silver aluminate (space group Pna2_1), biaxial ε∥ = -1%, (001) plane by DFT-r2SCAN → onset of strong absorption (10 per μm) 4.116 eV, reflectance at 589 nm 11.49 %, refractive index at 589 nm 2.019, extinction coefficient at 589 nm 0.101, refractive index at 193 nm 2.087, extinction coefficient at 193 nm 0.555
MgBeZn2S4 (space group I-42m) by DFT-r2SCAN → onset of strong absorption (10 per μm) 4.588 eV, reflectance at 589 nm 16.26 %, refractive index at 589 nm 2.352, extinction coefficient at 589 nm 0.000, refractive index at 193 nm 3.120, extinction coefficient at 193 nm 1.911
Ca2CdPBi (space group Cmc21) by DFT-HSE06 → onset of strong absorption (10 per μm) 2.080 eV, reflectance at 589 nm 38.90 %, refractive index at 589 nm 4.255, extinction coefficient at 589 nm 0.493, refractive index at 193 nm 1.110, extinction coefficient at 193 nm 2.059
Cs2PbZn2S4 (cesium lead zinc sulfide) (space group C2/m), (001)-plane biaxial strain: +1.6%, cell clamped out of plane by revPBE0 → onset of strong absorption (10 per μm) 4.379 eV, reflectance at 589 nm 15.00 %, refractive index at 589 nm 2.264, extinction coefficient at 589 nm 0.000, refractive index at 193 nm 2.221, extinction coefficient at 193 nm 1.553
PbTiAs2O8 (space group C2/m), lattice fixed to that of BaTiAs2O8 by TASK → onset of strong absorption (10 per μm) 4.185 eV, reflectance at 589 nm 10.03 %, refractive index at 589 nm 1.927, extinction coefficient at 589 nm 0.000, refractive index at 193 nm 2.148, extinction coefficient at 193 nm 0.554
2H-tungsten ditelluride (space group P6_3/mmc), ε_[11-20] = -0.75%, uniaxial by MN12-SX (remark: doubtful) → onset of strong absorption (10 per μm) 1.684 eV
O3-NaScO2 (space group R-3m), +4.5% shear strain between [0001] and [1-100] by TASK → onset of strong absorption (10 per μm) 5.972 eV, reflectance at 589 nm 8.334 %, refractive index at 589 nm 1.812, extinction coefficient at 589 nm 0.000, refractive index at 193 nm 2.382, extinction coefficient at 193 nm 1.139
Al6PAs5 (space group R3) by DFT-r2SCAN → onset of strong absorption (10 per μm) 3.344 eV, reflectance at 589 nm 27.08 %, refractive index at 589 nm 3.170, extinction coefficient at 589 nm 0.000, refractive index at 193 nm 1.473, extinction coefficient at 193 nm 2.879
CdNb2O6 (space group C2/m), -3.6% biaxial strain in the (001) plane, other dimensions held by DFT-PBEsol → onset of strong absorption (10 per μm) 4.109 eV, reflectance at 589 nm 16.05 %, refractive index at 589 nm 2.337, extinction coefficient at 589 nm 0.000, refractive index at 193 nm 2.016, extinction coefficient at 193 nm 1.342
magnesium telluride (space group F-43m), ε_[111] = -3%, uniaxial by revPBE0 → onset of strong absorption (10 per μm) 4.945 eV, reflectance at 589 nm 14.73 %, refractive index at 589 nm 2.245, extinction coefficient at 589 nm 0.000, refractive index at 193 nm 2.259, extinction coefficient at 193 nm 2.586
B4BiAsSb2 (space group Amm2), (001)-plane biaxial strain: +1.6%, cell clamped out of plane by HLE17 → onset of strong absorption (10 per μm) 2.340 eV, reflectance at 589 nm 36.83 %, refractive index at 589 nm 4.074, extinction coefficient at 589 nm 0.227, refractive index at 193 nm 1.623, extinction coefficient at 193 nm 3.077
InGaB2N4 (space group P3m1) by TASK → onset of strong absorption (10 per μm) 3.775 eV, reflectance at 589 nm 16.24 %, refractive index at 589 nm 2.342, extinction coefficient at 589 nm 0.123, refractive index at 193 nm 2.555, extinction coefficient at 193 nm 0.588